| Formula | Symmetry | Case | Functional | Remark | Result |
|---|---|---|---|---|---|
| unmodified cobalt (0001) | - | ordered monolayer of the amine C12H27N (R-NH2 → RNH2*, R = dodecyl), coverage 4.76 molecules nm⁻², 1 per surface cell | r2SCAN+rVV10 on rev-vdW-DF2 geometries | not checked against measurements; uncertain by about 0.2 μB | change in the ferromagnetic slab's spin magnetic moment on monolayer formation 0.0 μB per molecule |
| fluorinated wurtzite ZnO(10-10), with 11.9 F per nm² | - | ligand transfer F* + CCl4 → Cl* + CFCl3, which hands Cl to a top Zn atom (originally bonded to 4 F and 1 O), 1.34 nm² cell | HSE06-D3(BJ)//r2SCAN+rVV10 | r2SCAN+rVV10 missed its lab check on barriers; a higher saddle may lie on the way; the product has a lower form; the surface is metastable, as it has a lower form | overall activation energy with desorption included, taken as the largest climb from any state to a later one 0.79 eV |
| 4H-SiC | P63mc | P on C's site next to interstitial C, 4H polytype, charge +1, C1 symmetry, atom: the defect's C, with 1 C, 2 Si and 1 P as neighbours | r²SCAN | - | largest eigenvalue of the on-site force-constant matrix (all other atoms held fixed) 46.6 eV/Å²; intermediate principal value of the onsite force-constant tensor Φii (all other atoms clamped) 19.9 eV/Å²; on-site force constant along the softest direction (all other atoms fixed) 4.18 eV/Å² |
| NiCp2 adsorbed on Ir(111), with a quarter layer of O in fcc hollows (2×2) | - | molecular adsorption, coverage 0.98 nm⁻² | r2SCAN+rVV10 | partly dissociated, with a bond stretched by over 18% | energy cost of deforming the surface to its adsorbed geometry 0.38 eV; molecular deformation energy on adsorption 4.21 eV; interaction energy of adsorbate and substrate frozen in their adsorbed geometries -6.38 eV; non-local dispersion part of the adsorption energy -1.08 eV |
| CHCHCCHCHO* on Cu(111) | - | - | RPBE//rev-vdW-DF2 | the same calculation in rev-vdW-DF2 missed its lab check | energy of formation from CH4(g), H2O(g) and H2(g) 9.31 eV |
| Si | Fd-3m | cleavage along a (111) plane doped with Zn at Si sites, Zn coverage 1.95 atoms nm⁻² or 1 per 4 primitive 1×1 cells of the plane, no net cell charge, cut through a 2.36 Å interlayer gap, Zn embedded in the bulk before separation | r²SCAN | on a k-mesh that may miss the band edges | calculated energy gap Eg with any defect-induced states included 0.00 eV |
| gas-phase ligand-exchange reaction CuI + AlH3 → CuH + AlH2I | - | - | collision-limit rate theory on CCSD(T)//ωB97X-D3(BJ) | not checked against measurements; no saddle was found, and the real rate may be far lower; the pair may be trapped as a complex | log10 of an upper limit on the rate constant (cm³ molecule⁻¹ s⁻¹) at 100 °C in the high-pressure limit -10.5; log10 of an upper limit on the rate constant (cm³ molecule⁻¹ s⁻¹) at 200 °C in the high-pressure limit -10.2; log10 of an upper limit on the rate constant (cm³ molecule⁻¹ s⁻¹) at 300 °C in the high-pressure limit -10.0; log10 of an upper limit on the rate constant (cm³ molecule⁻¹ s⁻¹) at 400 °C in the high-pressure limit -9.9 |
| wurtzite AlN co-doped with Mg on 8.33% of cation sites and O on 8.33% of anion sites | - | 0 GPa, Al44Mg4N44O4 quasirandom supercell, single configuration | r2SCAN+rVV10 | - | average Bader charge per Al atom 2.50 e; average Bader charge per Mg atom 1.70 e; average Bader charge per N atom -2.50 e; average Bader charge per O atom -1.78 e |
| H adsorbed on clean Ru(0001), coverage 4.0 nm⁻² | - | 0.76 nm² surface cell | r2SCAN+rVV10 | from a provisional projection | ICOHP_avg,before of retained Ru–Ru back bonds for surface Ru that ends up bonded to 1 added H -1.57 eV; post-modification mean ICOHP of surviving Ru-Ru back bonds at surface Ru bonded to 1 added H -1.51 eV |
| amorphous oxide with a metal composition of In:Ga:Zn = 2:3:1 | - | O atom (bonded to 1 In, 1 Ga and 2 Zn; 3.41 Å from the defect) at an O vacancy (charge +2; the missing O was bonded to 1 In, 1 Ga and 1 Zn; nearest metals In at 2.8 Å, Zn at 2.9 Å, Ga at 3.1 Å, In at 3.3 Å and Ga at 3.5 Å) | r²SCAN | not checked against measurements; a learned potential made the glass; includes a lasting rearrangement of the glass; without the cell's charged background, about 0.2 eV higher per unit of positive charge; with the core hole its sign may differ | initial-state contribution to the O 1s binding energy shift from the average over O atoms in the defect-free film 0.41 eV; initial-state chemical shift of the O 1s XPS binding energy from the same atom's defect-free value 0.26 eV |
| AlSc | Pm-3m | random distribution of scandium vacancies, Sc-site fraction 12%, overall site fraction 6.1/100, no phonons, direction-averaged | PBEsol + Kubo-Greenwood | not checked against measurements | electrical resistivity in the T → 0 limit 100 μΩ·cm; ρ_res/c (c = defect concentration) 16 μΩ cm per % of sites |
| gas-phase fragmentation of B(AsH3) into atomic boron and AsH3 | - | - | CCSD(T)//ωB97X-D3(BJ) | not checked against measurements | energy required to break the bond at T = 0 K 0.18 eV |
| one Ne atom on defective freestanding ML 1H-MoS2 (single S vacancy in the top plane) | - | at the penetration transition state | r2SCAN+rVV10 | - | height above the sheet's mid-plane -0.66 Å; lateral separation from the defect centre 1.83 angstrom; partial charge on Ne (Bader) -0.12 e; distance from the guest Ne to the nearest Mo atom in the sheet 2.17 angstrom; guest-induced pore widening (mean lateral shift of the nearest atoms away from the guest) 0.29 angstrom; maximum atomic displacement in the sheet 0.36 angstrom |
| ScAl3 | Pm-3m | B atom occupying an Al lattice site (B_Al) | r2SCAN + defect scattering theory | not checked against measurements | residual resistivity per atomic percent in the dilute limit 6.59 μΩ cm per at.% |
| N-decorated O vacancy near the interface of amorphous Al2O3 on amorphous InGa3Zn2O8 | - | 0.4 Å into the a-Al2O3 from interface 2 | r²SCAN | one site in one model; one charge is only metastable; includes a wider rearrangement of the stack; the same calculation in HSE06 missed its lab check | (+1/0) charge transition level above the VBM of amorphous InGa3Zn2O8 2.22 eV |
| single Cl-for-Ni substitution 4.2 Å under the mixed Al–Ni termination of NiAl(110) | - | - | RPBE on rescaled rev-vdW-DF2 geometries | the same calculation in rev-vdW-DF2 missed its lab check on pure metals | substitution energy with Cl referenced to HCl(g) − ½ H2(g) and Ni to ferromagnetic bulk Ni 4.58 eV |
| amorphous InGaZnO4 | - | H atom (neighbours Zn at 1.69 Å (which has 4 O), Ga at 2.18 Å (4 O); nearest O at 2.23 and 2.27 Å) at interstitial H (charge 0; as H on metal; nearest metals Zn at 1.7 Å, Ga at 2.2 Å, Zn at 2.8 Å, Ga at 2.8 Å and Ga at 3.0 Å) | HSE06 on r2SCAN geometries | a learned potential made the glass; this form is never the stable one in HSE06 | isotropic hyperfine coupling a_iso(¹H) 870 MHz; ¹H hyperfine interaction along the principal axis of weakest coupling 867 MHz; ¹H hyperfine coupling tensor principal component (intermediate in magnitude) 871 MHz; strongest principal hyperfine coupling to the hydrogen-1 nucleus 872 MHz |
| Mo(CH3)Cl2* on Mo(110) | - | - | RPBE//rev-vdW-DF2 | the same calculation in rev-vdW-DF2 missed its lab check; some starts fell apart, so it may be short-lived | formation energy (reference phases: Mo(s), CH4(g), HCl(g), H2(g)) -0.84 eV |
| Cu3Al | Pmmn | Cu on Al's site, with the a axis shorter than b | PBEsol + dilute-defect thermodynamics | not checked against measurements | E_f,eff (low T, stoichiometric composition) 0.39 eV |
| reaction Al(C2H5)2(acac)* → Al(C2H5)(acac)* + C2H5* on Al/Ir-terminated IrAl(110) | - | acac: acetylacetonate | RPBE//rev-vdW-DF2 | - | transition-state energy referenced to the vapour-phase reactant 1.00 eV |
| amorphous InGaO_x (In/Ga = 2/1) | - | In atom (neighbours O at 2.11, 2.20, 2.22, 2.22 and 2.32 Å; H at 1.94 Å; nearest metal Ga at 3.06 Å; 1.94 Å from the defect) at an O vacancy holding one H (charge +1; as H on metal; the missing O was bonded to 3 In and 1 Ga; nearest metals In at 2.1 Å, Ga at 2.1 Å, In at 2.4 Å, In at 2.6 Å and In at 3.3 Å) | HSE06 on r2SCAN geometries | such values missed their lab check, which had only other elements; a learned potential made the glass; the sign means little, as η is near 1 | ¹¹⁵In C_Q -120 MHz; asymmetry parameter η of the electric field gradient tensor 0.93 |
| gas-phase reaction Ti(SiCl3)Cl3⁻ → TiCl3 + SiCl3⁻ | - | - | ωB97M-V//ωB97X-D3(BJ) | not checked against measurements | ΔE of dissociation at 0 K 2.05 eV |
| C2F5⁻ + CH3 channel of dissociative attachment to CF3CF2CH3 in the gas phase | - | parent molecule: 1,1,1,2,2-pentafluoropropane | ωB97M-V//ωB97X-D3(BJ) | not checked against measurements | reaction threshold energy from thermochemistry at 0 K 2.34 eV |
| gas-phase reaction SeHEt → SeH2 + C2H4 | - | - | ωB97M(2)//PBE0-D3(BJ) | not checked against measurements | reaction enthalpy change, ΔH_rxn (298 K) 89.6 kJ/mol |
| free-standing (001) slab of polar orthorhombic (Pca21) Hf0.5Zr0.5O2 with 12 cation layers | - | c as the polar axis, Hf layers alternating with Zr layers, 26 Å² surface cell with 2 H2O added to each side and 1 H⁺ removed from the positive side and placed on the negative side | LDA on r2SCAN+rVV10 geometries | not checked against measurements; sensitive to the arrangement of H | vacuum-level shift on going from the negatively to the positively polarised face 0.85 eV |
| dissociation of adsorbed CH2OH into adsorbed CHOH and an adsorbed H atom on Si-terminated IrSi(011) (axes b < a < c) | - | - | rev-vdW-DF2 | this method missed its lab check | transition-state energy relative to the adsorbed reactant 0.59 eV |
| reaction Hacac* → acac* + H* on Co/Si-terminated CoSi(100) | - | Hacac: acetylacetone (enol), acac: acetylacetonate | r2SCAN+rVV10//rev-vdW-DF2 | the same calculation in rev-vdW-DF2 missed its lab check; the slab's lower magnetic state isn't used | transition-state energy relative to the adsorbed reactant 0.69 eV; transition-state energy referenced to the vapour-phase reactant -1.17 eV |
| a single Cu adatom on Ge(100)-(2×1), with one H on each dimer atom | - | - | GGA-PBEsol | the same calculation in r2SCAN+rVV10 missed its lab check on metal adatoms; a lower site may have been missed; the adatom is metastable, as it's lower once it enters or rearranges the surface | Eb of the adatom relative to the free atom (negative = bound) -2.031 eV |
| gas-phase reaction cyclo[C(CHCH2)CHCHCHCHCH] → cyclo[C(CCH)CHCHCHCHCH] + H2 | - | - | PBE0-D3(BJ) | not checked against measurements | molar enthalpy of reaction at 298 K 193.9 kJ/mol; entropy change of the reaction at 298 K and 1 bar 117 J/(mol K) |
| free-standing (011) slab of polar orthorhombic (Pca21) HfO2 with 8 cation layers | - | polar axis [001], 37 Å² surface cell with 1 × (N substituted for O on the P+ surface, H⁺ adsorbed on the P− surface) | r2SCAN+rVV10 | not checked against measurements | mean cation Bader charge QB in cation layer 1 from the positively polarised surface 2.52 e; mean cation Bader charge QB in cation layer 2 from the positively polarised surface 2.61 e; mean cation Bader charge QB in cation layer 3 from the positively polarised surface 2.64 e; mean cation Bader charge QB in cation layer 4 from the positively polarised surface 2.65 e; mean cation Bader charge QB in cation layer 5 from the positively polarised surface 2.66 e; mean cation Bader charge QB in cation layer 6 from the positively polarised surface 2.66 e |
| CdRuY4 | F-43m | geometry optimized at the r²SCAN level | r²SCAN | - | ballistic conductance per unit area across the (001) plane 0.117 ×10¹⁵ S/m²; ballistic conductance per unit area across the (110) plane 0.118 ×10¹⁵ S/m²; ballistic conductance per unit area across the (111) plane 0.117 ×10¹⁵ S/m² |
| TiN(111) covered by 2/3 ML O + 1/3 ML OH, both on the N sites that continue the bulk lattice | - | C atom (bonded to 3 H and Al; one of 3 alike) of intact adsorbed AlMe3, θ = 1.08 nm⁻² | RPBE ΔSCF on r2SCAN+rVV10 geometries | not checked against measurements; an idealized termination; the hole is probably overscreened in this small cell | C 1s core-level shift with respect to C bound to 3 H and Al in gaseous TMA, after addition of the adsorbate-free surface work function -2.42 eV |